Simulation summary

1. aqueous SiH2(GeH3)-GeH3 + F⁻ reaction (Si–Ge cleavage, SiGe cluster model), no further explicit waters, etchant at 1 mol/L, associative path: ωB97M-V/SMD//B3LYP-D4 (remark: this method missed its lab check; no saddle was found, so a constrained structure stands in for it; with so few waters the separated reactants lie too high, so the etchant seems too reactive) first transition-state free energy referenced to the reactants at infinite separation (silicon–fluorine bond formation, 25 °C) 20.0 kJ mol⁻¹, free energy of the second transition state (Si–Ge bond breaking) relative to the isolated reactants at 25 °C -9.5 kJ mol⁻¹
2. monoclinic Hf0.5Zr0.5O2 (P21/c) alloyed with La and V at 9.38% and 9.38% of the metal sites, respectively, stress-free, one quasi-random Hf13Zr13La3V3O64 cell: DFT (PBEsol) mean static dielectric constant at fixed strain 24.7, lowest principal static dielectric constant at constant strain 19.9, intermediate principal static κ at fixed strain 25.9, largest principal static relative permittivity ε^S 28.4
3. threefold-coordinated As atom (two Ga neighbors, one Al neighbor, one dangling bond) near the Al2O3/As-terminated GaAs(001) interface, 1.0 Å into the GaAs from interface 2, the lower As-terminated (001) face of GaAs against Al2O3, total charge 0, reaction: As-H → bare As + H on a nearby anion: RPBE (remark: one path at one site in one model; not checked against measurements) activation energy of the forward reaction 1.62 eV, barrier height for the reverse reaction 0.39 eV, ΔE = E_final − E_initial 1.22 eV
4. Ru(0001) surface with a (2×2) overlayer of O in hcp hollows at 0.25 ML coverage, band of the C-C stretch of CH bonded to two C and Ru (mixed with the bend of CH bonded to two C and Ru; the highest in wavenumber of 3 such; 3 modes per cell) at the reacting site after the step RuCp2 → C10H9Ru* + H* (RuCp2 dissociates at a C-H bond of a ring), 1.0 nm² cell: rev-vdW-DF2 (remark: not checked against measurements; the product may have lower forms) infrared intensity per cell for polarization perpendicular to the surface 0.2 km/mol
5. MgO(100) at zero adsorbate coverage, ligand transfer O* + BF3 → O-BF2* + F*, which hands F to a top Mg atom (originally bonded to 5 O), 1.41 nm² cell: HSE06-D3(BJ)//r2SCAN+rVV10 (remark: not checked against measurements; a lower path may exist; the saddle may be that of another motion) intrinsic activation energy (relative to the adsorbed reactant) 2.32 eV, apparent activation barrier relative to the separated reactants 0.03 eV, energy barrier for the back reaction 0.02 eV
6. Hf-site Zn near the a-HfO2/a-InGaZn4O7 interface, 5.9 Å into the amorphous HfO2 from interface 1, at a site bonded to 6 O: r2SCAN meta-GGA (remark: one site in one model; a metastable level in HSE06; the same calculation in HSE06 missed its lab check) thermodynamic transition level ε(-1/-2) relative to the valence band maximum of amorphous InGaZn4O7 0.61 eV
7. the reaction SiH3CH3* → SiH2CH3* + H* on Ni/Si-terminated NiSi(111) precovered with 2.6 PF3 per nm², 1.16 nm² cell: harmonic transition-state theory on rev-vdW-DF2 (remark: this method missed its lab check on clean surfaces' barriers; the layer rearranges into a higher form than its reference, and a lower one may exist) log10 of the site-normalized backward rate constant in s⁻¹ at unit coverages, 300 °C -0.7
8. distorted, bare (100) slab of cubic TaN, Si atom (bonded to 2 H and 2 Cl, and to N of the surface) of intact adsorbed SiH2Cl2, coverage 0.65 per nm²: r2SCAN on r2SCAN+rVV10 geometries (remark: the thin slab distorts; the surface is metastable, as it has a lower form; at best metastable, as a reacted form is lower) ground-state q_Bader(Si) 2.71 e, Bader charge of Si with the core hole (hole charge included) 1.94 e, core-hole-induced increase in the adsorbate's Bader electron count (overestimates CT) 0.79
9. amorphous In-Zn-O with In:Zn = 1:2, O atom (bonded to 1 In and 3 Zn; 3.60 Å from the defect) at an O vacancy (charge 0; the missing O was bonded to 2 In and 1 Zn; nearest metals Zn at 1.6 Å, In at 1.7 Å, In at 1.8 Å, In at 3.3 Å and Zn at 3.6 Å): r2SCAN meta-GGA (remark: such values missed their lab check; a learned potential made the glass) C_Q (e²qQ/h) of ¹⁷O 2.25 MHz, asymmetry parameter η of the electric field gradient tensor 0.55
10. Ti(0001) (clean surface), ordered monolayer of the phosphonic acid C10H6F17O3P (R-PO(OH)2 → RPO3H* + ½ H2, R = 1H,1H,2H,2H-perfluorodecyl), 3.37 molecules per nm², 1 per cell: optB88-vdW on rev-vdW-DF2 geometries (remark: this kind of calculation missed its lab check; r2SCAN+rVV10's magnetism here may be an artefact; such changes were mostly too negative; noisy by about 0.05 eV; a packing with broken molecules is lower, so the layer may not last; without spin, though the layer may be magnetic) change in work function after coating (Δφ) -1.07 eV
11. molybdenum phosphide in P-6m2, hexagonal, vacancy-mediated migration of Os, on Mo's site, paired with a vacancy of Mo, rich limits set by the pure elements or spontaneous vacancies, ignoring other compounds: PBEsol on r2SCAN geometries (remark: the same calculation in r2SCAN missed its lab check; a structure wasn't relaxed in its final electronic state; diffusion in real samples may be far faster) activation energy of diffusion with equilibrium vacancies, Mo-rich 6.32 eV, activation energy of diffusion with equilibrium vacancies, P-rich 4.79 eV
12. Hf in P63/mmc, Li migration by the interstitial mechanism: PBEsol on r2SCAN geometries (remark: the same calculation in r2SCAN missed its lab check) height of the highest saddle point above the substitutional configuration of the diffusing atom 2.30 eV